* gas-phase dissociation Ni(EtCp)(OH) → Ni(EtCp) + OH: PBE0-D3(BJ)//ωB97X-D3(BJ) (remark: not checked against measurements) bond dissociation energy at 0 K 4.10 eV
* the gas-phase dissociation Si(CH2SiMe3)F3 → Si(CH2SiMe3)F2 + F: PBE0-D3(BJ)//ωB97X-D3(BJ) (remark: not checked against measurements) bond dissociation energy at 0 K 6.76 eV
* loss of OH from RuO2(OH) to give RuO2 in the gas phase: PBE0-D3(BJ)//ωB97X-D3(BJ) (remark: not checked against measurements) bond dissociation energy at 0 K 3.25 eV
* loss of PH3 from GaCl2(PH3) to give GaCl2 in the gas phase: CCSD(T)//ωB97X-D3(BJ) (remark: not checked against measurements) bond dissociation energy at 0 K 0.43 eV
* gas-phase dissociation AlMe2(PH3) → AlMe(PH3) + CH3: ωB97M-V//ωB97X-D3(BJ) (remark: not checked against measurements) bond dissociation energy at 0 K 2.00 eV
* gas-phase dissociation SnH2Et → SnHEt + H: PBE0-D3(BJ)//ωB97X-D3(BJ) (remark: not checked against measurements) bond dissociation energy at 0 K 2.02 eV
* removal of one chlorine atom from an isolated POCl molecule to leave PO: B2GP-PLYP-D3(BJ)//ωB97X-D3(BJ) (remark: not checked against measurements) bond dissociation energy at 0 K 3.66 eV
* gas-phase dissociation Rh(C5Me5)(C2H4) → Rh(C2H4) + C5Me5: B2GP-PLYP-D3(BJ)//ωB97X-D3(BJ) (remark: not checked against measurements) bond dissociation energy at 0 K 3.67 eV
* the gas-phase dissociation GaMe2(vinyl) → GaMe(vinyl) + CH3: CCSD(T)//ωB97X-D3(BJ) (remark: not checked against measurements) bond dissociation energy at 0 K 3.30 eV
* the gas-phase dissociation iPr-fmd → CH3CHNCHNCH(CH3)2 + CH3, parent molecule: the neutral radical of the N,N'-diisopropylformamidinato ligand: r2SCAN-D4//ωB97X-D3(BJ) (remark: not checked against measurements) bond dissociation energy at 0 K 1.12 eV
* loss of OH from RuF(OH) to give RuF in the gas phase: B2GP-PLYP-D3(BJ)//ωB97X-D3(BJ) (remark: not checked against measurements) bond dissociation energy at 0 K 4.12 eV
* gas-phase dissociation InMe2(SMe) → InMe2 + SMe: PBE0-D3(BJ)//ωB97X-D3(BJ) (remark: not checked against measurements) bond dissociation energy at 0 K 3.06 eV
* gas-phase dissociation SnMe3Et → SnMe3 + C2H5: r2SCAN-D4//ωB97X-D3(BJ) (remark: not checked against measurements) bond dissociation energy at 0 K 2.48 eV
* the gas-phase dissociation GaMe(OSiMe3) → GaMe + OSiMe3: PBE0-D3(BJ)//ωB97X-D3(BJ) (remark: not checked against measurements) bond dissociation energy at 0 K 3.04 eV
* removal of one hydrogen atom from an isolated TaHCl2 molecule to leave TaCl2: r2SCAN-D4//ωB97X-D3(BJ) (remark: not checked against measurements; a ground state's spin is unsure) bond dissociation energy at 0 K 3.04 eV
* gas-phase dissociation CoCp(CO) → CoCp + CO: PBE0-D3(BJ)//ωB97X-D3(BJ) (remark: not checked against measurements) bond dissociation energy at 0 K 2.10 eV
* gas-phase dissociation InH2(OEt) → InH2 + OEt: ωB97M-V//ωB97X-D3(BJ) (remark: not checked against measurements; a structure keeps a stray imaginary mode) bond dissociation energy at 0 K 3.28 eV
* gas-phase dissociation Mo(C2Me2)(CO)4 → Mo(CO)4 + MeC≡CMe, C2Me2: 2-butyne: B2GP-PLYP-D3(BJ)//ωB97X-D3(BJ) (remark: not checked against measurements) bond dissociation energy at 0 K 1.85 eV
* gas-phase dissociation CH2NH2 → CH2=NH + H, parent molecule: aminomethyl radical: B2GP-PLYP-D3(BJ)//ωB97X-D3(BJ) (remark: not checked against measurements) bond dissociation energy at 0 K 1.59 eV
* the gas-phase dissociation TaCl2(NH2) → TaCl2 + NH2: r2SCAN-D4//ωB97X-D3(BJ) (remark: not checked against measurements; a ground state's spin is unsure) bond dissociation energy at 0 K 4.39 eV
* the gas-phase dissociation Fe(CO)3(SMe2) → Fe(CO)3 + Me2S: B2GP-PLYP-D3(BJ)//ωB97X-D3(BJ) (remark: not checked against measurements; a ground state's spin is unsure; spin-contaminated) bond dissociation energy at 0 K 1.03 eV
* removal of one fluorine atom from an isolated IF5 molecule to leave IF4: ωB97M-V//ωB97X-D3(BJ) (remark: not checked against measurements) bond dissociation energy at 0 K 3.75 eV
* loss of H2O from LaCl3(OH2) to give LaCl3 in the gas phase: CCSD(T)//ωB97X-D3(BJ) (remark: not checked against measurements) bond dissociation energy at 0 K 1.00 eV
* gas-phase dissociation GaH2(OSiMe3) → GaH2 + OSiMe3: CCSD(T)//ωB97X-D3(BJ) (remark: not checked against measurements) bond dissociation energy at 0 K 4.92 eV
* removal of one bromine atom from an isolated HfOBr2 molecule to leave HfOBr: CCSD(T)//ωB97X-D3(BJ) (remark: not checked against measurements) bond dissociation energy at 0 K 4.32 eV
* the gas-phase dissociation GaCl3(AsH3) → GaCl3 + AsH3: r2SCAN-D4//ωB97X-D3(BJ) (remark: not checked against measurements) bond dissociation energy at 0 K 0.56 eV
* gas-phase dissociation MoOCl(OEt) → MoOCl + OEt: B2GP-PLYP-D3(BJ)//ωB97X-D3(BJ) (remark: not checked against measurements; a structure keeps a stray imaginary mode) bond dissociation energy at 0 K 4.24 eV
* gas-phase dissociation GeH2(NCMe) → GeH2 + MeCN, NCMe: acetonitrile: CCSD(T)//ωB97X-D3(BJ) (remark: not checked against measurements) bond dissociation energy at 0 K 0.63 eV
* bond scission in a free Au(C2H4) molecule yielding Au and C2H4: ωB97M-V//ωB97X-D3(BJ) (remark: not checked against measurements) bond dissociation energy at 0 K 0.45 eV
* the gas-phase dissociation BCl2(NH3) → BCl(NH3) + Cl: CCSD(T)//ωB97X-D3(BJ) (remark: not checked against measurements) bond dissociation energy at 0 K 4.21 eV
* the gas-phase dissociation GeCl3(NH2) → GeCl3 + NH2: PBE0-D3(BJ)//ωB97X-D3(BJ) (remark: not checked against measurements) bond dissociation energy at 0 K 3.41 eV
* the gas-phase dissociation BHMeCl → BHCl + CH3: PBE0-D3(BJ)//ωB97X-D3(BJ) (remark: not checked against measurements) bond dissociation energy at 0 K 4.41 eV